{"compound": "SnSiO4", "space_group": "P21212", "method": "rigid-ion Morse (force field)", "average volume per atom [Å³ per atom]": 10.1}